Calculated properties

formula & system & theory & remark & ionization energy [eV] \\
\hline
GaNbO2Se2 & sheet & r²SCAN & doubtful & 5.61 \\
Ga6Te3Se2S & sheet & LDA & doubtful & 5.69 \\
GaS & atomically thin sheet & PBE+D3(BJ) & - & 6.36 \\
HfSTe & atomically thin sheet & RPBE & doubtful & 4.67 \\
GeSe & sheet & HSE & - & 4.40 \\
PbO & atomically thin sheet, -2% in-plane biaxial strain & GGA-PBE & - & 4.64 \\
In5GaS6 & sheet, on the lattice of In5GaSe6 & GGA-PBEsol & doubtful & 6.08 \\
GeBi2Te4 & sheet, +1.6% uniaxial strain in its plane, at right angles to a shortest lattice vector, other dimensions held & GGA-PBE & - & 5.24 \\
BiSb$_{3}$Te$_{6}$ & atomically thin sheet & GGA-PBEsol & - & 5.05 \\
PbSeO$_{3}$ & atomically thin sheet, +1.5% in-plane biaxial strain & GGA-PBE & - & 5.58 \\
SnGeO$_{2}$ & atomically thin sheet, +2.4% uniaxial strain along the shortest lattice vector & GGA-PBE & - & 5.40 \\
WMoO$_{6}$ & atomically thin sheet, ε = +1.5% along the shortest lattice translation, zero transverse strain & HSE & doubtful & 9.20 \\
GaTe & atomically thin sheet, -0.75% in-plane biaxial strain & rev-vdW-DF2 & - & 5.40 \\
Re1 S4 V1 & free-standing 2D crystal & PW91 & - & 5.61 \\
CoCl$_{2}$ & atomically thin sheet, +0.75% uniaxial strain along the shortest lattice vector & PW91 & - & 6.29 \\
Sb$_{2}$S$_{3}$ & atomically thin sheet & r²SCAN & - & 5.49 \\